1. SiO$_{2}$(101) (α-cristobalite, 4.9 single silanols/nm²), band of the Si-H stretch of SiH bonded to two N and O (one mode per cell) at the reacting site after the step O-SiMe3* + SiH(NMe2)3 → O-SiH(NMe2)2* + SiMe3(NMe2) (earlier: SiMe3(NMe2) binds at O-H and loses NMe2 as HNMe2), simulation cell of 1.6 nm²: PBEsol (remark: such values missed their lab check in r2SCAN+rVV10; the product may have lower forms) harmonic vibrational wavenumber ν̃ 2195 cm⁻¹
2. bare Ru(0001), band of the symmetric stretch of H bonded to B and Ru (the higher in wavenumber of 2 such; one mode per cell) at the reacting site after the step BH3 → BH2* + H*, 1.0 nm² cell: PBEsol (remark: such values missed their lab check in r2SCAN+rVV10; the product may have lower forms) harmonic vibrational wavenumber ν̃ 1848 cm⁻¹